Calculated properties

Crystal & Space group & System & Functional & Result \\
\hline
(100)-oriented pyrite-type rhodium ditelluride surface & - & - & RPBE & C adsorption energy (RPBE) 4.25 eV; adsorption energy of CH$_3$ calculated with the RPBE functional 1.09 eV; E$_{ads}$(C) − E$_{ads}$(CH$_3$) (RPBE) 3.16 eV \\
NdCrO4 & I41/amd & - & DFT (PBEsol) & area-averaged γ of the equilibrium crystal shape (ECS) 0.61 J/m^2; surface area fraction of the dominant form on the equilibrium crystal shape 69 %; flatness of the Wulff construction 1; elongation of the Wulff shape 1.92; degree of sphericity of the equilibrium crystal habit 0.82; E$_f$ of a 5 nm nanoparticle -2.546 eV per atom \\
(101)-oriented tetragonal PdCaH$_2$ surface & P4/mmm & - & r2SCAN meta-GGA & surface energy σ 0.71 J/m^2 \\
(112)-oriented scheelite-type hafnium silicate surface & I4$_1$/a & - & r2SCAN+rVV10 & surface energy σ 1.79 J/m^2 \\
monoclinic AuAs$_4$ & P2$_1$/c & - & r2SCAN meta-GGA & net magnetic moment μ 0.00 μ_B/atom \\
hexagonal InRhY & P$\bar{6}$2m & - & r2SCAN meta-GGA & calculated density 8.03 g/cm³; energy relative to the most stable decomposition products -24 meV/atom; cohesive energy 4.82 eV per atom; D(E$_F$) 0.54 per eV per atom \\
SrRh2P2 & I4/mmm & (103) surface & DFT (PBE) & work function 3.92 eV \\
orthorhombic CaTl$_2$O$_4$ & Cmcm & - & r2SCAN meta-GGA & computed smallest direct gap 0.59 eV \\